Calculated properties

formula & case & functional & remark & result \\
\hline
In₂O₃ in the amorphous phase & O atom (bonded to 4 In; 3.96 Å from the defect) at an O vacancy (charge 0; the missing O was bonded to 4 In; nearest metals In at 2.0 Å, In at 2.0 Å, In at 2.4 Å, In at 2.7 Å and In at 4.0 Å) & LAK on r2SCAN geometries & such values missed their lab check; a learned potential made the glass; it may ionize in a larger cell & quadrupole coupling C_Q of ¹⁷O -2.31 MHz \\
amorphous Ga-Zn oxide (Ga:Zn = 5:1) & O atom (bonded to 1 Ga and 3 Zn at 1.85 to 2.08 Å), defect-free, quenched sample 1 & DFT-r2SCAN & such values missed their lab check; a learned potential made the glass & quadrupole coupling C_Q of ¹⁷O 2.82 MHz; field-gradient asymmetry η 0.76 \\
InGaZnO₄ in the amorphous phase & O atom (bonded to 2 In, 1 Ga and 1 Zn; 3.76 Å from the defect) at interstitial H (charge +1; as a hydroxyl; nearest metals Zn at 2.3 Å, Zn at 2.3 Å, Zn at 2.6 Å, Zn at 2.6 Å and In at 2.8 Å) & HSE06 on r2SCAN geometries & such values missed their lab check; a learned potential made the glass & quadrupole coupling C_Q of ¹⁷O 2.39 MHz \\
amorphous In-Ga-Zn-O (In:Ga:Zn = 1:1:2) & O atom (bonded to 3 In and 1 Ga; 3.31 Å from the defect) at an O vacancy holding two H (charge +2; as one H on metal and a hydroxyl; the missing O was bonded to 3 In and 1 Zn; nearest metals Zn at 1.9 Å, In at 2.0 Å, In at 2.3 Å, In at 2.9 Å and Zn at 3.7 Å) & DFT-r2SCAN & such values missed their lab check; a learned potential made the glass & quadrupole coupling C_Q of ¹⁷O 2.05 MHz; field-gradient asymmetry η 0.48 \\
amorphous In-Ga-Zn oxide (In:Ga:Zn = 5:1:3) & O atom (bonded to 2 In and 2 Zn at 1.93 to 2.51 Å), defect-free, quenched sample 2 & DFT-r2SCAN & such values missed their lab check; a learned potential made the glass & quadrupole coupling C_Q of ¹⁷O 2.67 MHz; field-gradient asymmetry η 0.47 \\
amorphous In-Ga-Zn-O (In:Ga:Zn = 4:2:3) & O atom (bonded to 3 In and 1 Zn; 3.88 Å from the defect) at interstitial H (charge -1; as a hydroxyl; nearest metals In at 2.4 Å, In at 2.5 Å, Ga at 2.9 Å, Ga at 2.9 Å and In at 3.1 Å) & HSE06 on r2SCAN geometries & such values missed their lab check; a learned potential made the glass; it may ionize in a larger cell; metals trap two of the electrons, and in HSE06 such forms are almost never as stable as charge +1; includes a lasting rearrangement of the glass & quadrupole coupling C_Q of ¹⁷O -2.37 MHz \\
amorphous In-Zn mixed oxide with a molar In-to-Zn ratio of 1:1 & O atom (bonded to 2 In and 1 Zn at 1.93 to 2.08 Å), non-defective cell, melt-quench realization 3 & LAK on r2SCAN geometries & such values missed their lab check; a learned potential made the glass & quadrupole coupling C_Q of ¹⁷O 3.58 MHz \\
amorphous In-Ga-Zn oxide (In:Ga:Zn = 1:1:4) & O atom (bonded to 1 In, 1 Ga and 2 Zn; 2.94 Å from the defect) at interstitial H (charge -1; as H on metal; nearest metals In at 1.8 Å, Ga at 2.4 Å, Zn at 2.6 Å, Zn at 2.7 Å and Ga at 3.3 Å) & DFT-r2SCAN & such values missed their lab check; a learned potential made the glass; usually not the lowest form at this charge; the sign means little, as η is near 1 & quadrupole coupling C_Q of ¹⁷O 2.82 MHz; field-gradient asymmetry η 0.95 \\
amorphous In-Ga-Zn-O (In:Ga:Zn = 3:1:1) & O atom (bonded to 4 In and 1 Ga; to 3 In and 1 Ga without the defect; 3.42 Å from the defect) at interstitial H (charge -1; as H on metal; nearest metals Zn at 1.6 Å, Zn at 1.7 Å, In at 2.6 Å, In at 2.7 Å and In at 3.5 Å) & HSE06 on r2SCAN geometries & such values missed their lab check; a learned potential made the glass; usually not the lowest form at this charge; includes a lasting rearrangement of the glass; the sign means little, as η is near 1 & quadrupole coupling C_Q of ¹⁷O 2.25 MHz \\
amorphous In-Ga mixed oxide with a molar In-to-Ga ratio of 3:1 & O atom (bonded to 4 In at 2.14 to 2.19 Å), non-defective cell, melt-quench realization 3 & r2SCAN with semicore states & such values missed their lab check; a learned potential made the glass & quadrupole coupling C_Q of ¹⁷O -1.31 MHz \\
amorphous In-Zn mixed oxide with a molar In-to-Zn ratio of 1:3 & O atom (bonded to 2 In and 1 Zn at 1.94 to 2.14 Å), non-defective cell, melt-quench realization 4 & HSE06 on r2SCAN geometries & such values missed their lab check; a learned potential made the glass & quadrupole coupling C_Q of ¹⁷O 3.85 MHz \\
amorphous In-Ga-Zn-O (In:Ga:Zn = 2:1:3) & O atom (bonded to 2 Ga and 1 Zn; 2.95 Å from the defect) at interstitial H (charge -1; as H on metal; nearest metals Ga at 1.6 Å, Ga at 2.0 Å, Zn at 2.6 Å, Zn at 3.1 Å and In at 3.3 Å) & DFT-r2SCAN & such values missed their lab check; a learned potential made the glass; usually not the lowest form at this charge & quadrupole coupling C_Q of ¹⁷O 4.28 MHz; field-gradient asymmetry η 0.64 \\